When an unsupported 0.49-nm-thick nanosheet with (11-20) faces, made of hexagonal MoP [P-6m2, no. 187] (3 monolayers) is calculated with PBEsol on rescaled r2SCAN geometries (remark: this method missed its lab check on elements' work functions), the work function is 4.78 eV.

We ran RPBE on rescaled r2SCAN geometries on an unsupported 2.92-nm-thick nanosheet with (110) faces, made of cubic W [Im-3m, no. 229] (13 monolayers) (remark: this method missed its lab check on elements' work functions) and found that its work function is 4.66 eV.

We ran rev-vdW-DF2 on an adlayer of SiF on Si-terminated NiSi2(111) (1.15 nm² cell) (remark: the surface itself rearranges) and found that its Φ(θ = 11.3 nm⁻²) is 6.65 eV and its adsorbate Bader charge, averaged over the adlayer, at 11.3 adsorbates/nm² is 0.08 e.

When an Ir(110) substrate with a pseudomorphic Nb coating (film thickness of 2 monolayers) is calculated with r2SCAN+rVV10, the work function is 3.82 eV, the shortest bond from the contact layer to a substrate Ir atom is 2.74 Å, the QTAIM (Bader) charge per atom of the first layer is 0.76 e, the magnitude of the Hirshfeld spin moment per top-layer atom is 0.27 μB and the d-band center of the top layer relative to the Fermi level is 0.79 eV.